Calculated properties

- YInSc₄Al₄N₁₀ (P1̄, #2): PBE density ρ 4.830 g/cm^3, nearest-neighbor distance averaged over all atoms 2.125 angstrom, length of lattice vector a 5.427 angstrom, unit-cell parameter b 6.190 angstrom, cell parameter along the c axis 7.093 angstrom, Y–neighbour distance averaged over the 6 closest atoms 2.330 angstrom
- TaNbC₂ (P3̄m1, #164), neutral V_{Ta} center, vs. pure elements, 32 atoms/cell: PBEsol defect formation energy 6.48 eV
- MgInPO₅ (P2₁/c, #14): RPBE (remark: doubtful: it includes the strain energy of another functional's geometry) ΔHf -2.04 eV/atom
- MgCd₃Zn₄O₈ (P3m1, #156), neutral V_{Cd} center, calculated in a cell of 32 atoms: PBEsol (remark: doubtful: the moment doesn't fit the electron count, so bands are partly filled on this k-mesh) net μ_spin per cell 1.849 Bohr magnetons, maximum atom-resolved spin moment 0.329 Bohr magnetons
- hcp Re(112̄0) slab (P6₃/mmc, #194), t_film = 9.7 Å: LDA (remark: doubtful: it includes the strain energy of another functional's geometry) surface energy per unit area 3.58 J m⁻²
- HfO₂(100) slab (P4₂/nmc, #137), t_film = 9.0 Å: revPBE ionization energy 4.79 eV
- Hg₂Zn₃S₅ (Cm, #8), As_{S} center (site 2 of 5), 1 in every 15 substituted: PET-OMAD-S+D3(BJ) (machine-learned potential) substitutional energy 2.58 eV
- GaAlP2 (P3m1), (11-20) surface, 3.9 Å film: revPBE+D3 (remark: doubtful: it includes the strain energy of another functional's geometry) surface energy per unit area 0.84 J m⁻²
- HfTi₂NiSi₄ (Pm, #6): LDA (remark: doubtful: it includes the strain energy of another functional's geometry) ΔHf -0.58 eV/atom
- antifluorite K₂O (Fm3̄m, #225), Cl_{O} center, 1 in every 8 substituted: r²SCAN (remark: doubtful) net μ_spin per cell 0.099 Bohr magnetons, maximum atom-resolved spin moment 0.001 Bohr magnetons
- orthorhombic PbO, 2D form, layer number N = 1: LDA ΔHf -1.17 eV/atom
- Ag₃SnP₇(010) slab (P2₁/m, #11), t_film = 11.0 Å: PBEsol nearest-neighbor distance averaged over all atoms 2.272 angstrom, z_max − z_min of the slab's atomic positions 9.824 angstrom, shortest interatomic contact 2.044 angstrom
- OsGa₃(001) slab (P4₂/mnm, #136), t_film = 16.9 Å: vdW-DF2 vacuum work function 4.66 eV
- SnSiGe₂(110) slab (I4̄2d, #122), H-capped slab of thickness 4.1 Å: PBEsol ionization energy 4.93 eV
- GeBi₂Te₄, Sb_{Te} center (3-fold site) in a sheet, 1 in every 16 substituted: LDA (remark: doubtful) net μ_spin per cell 0.397 Bohr magnetons, maximum atom-resolved spin moment 0.078 Bohr magnetons
- GaAlNP (P222₁, #17): PBEsol (remark: doubtful) electronic DOS in a window of about ±0.4 eV centered on the Fermi energy 0.060 states/eV per atom